First-principles data

formula  method  density of states within about 0.2 eV of the Fermi level [states/eV per atom]  mean Fermi velocity [10⁵ m/s]
L21 ZrNi2Sn  WC  0.579  3.707